At the LAK on r2SCAN geometries level, an In atom (bonded to 6 O; 3.63 Å from the defect) at an O vacancy (charge 0; the missing O was bonded to 3 In and 1 Zn; nearest metals In at 1.3 Å, In at 2.1 Å, Zn at 2.2 Å, In at 2.9 Å and Ga at 3.0 Å) in a-InGaZnO4 (remark: such values missed their lab check, which had only other elements; a learned potential made the glass) shows a QCC C_Q for In-115 of 158 MHz.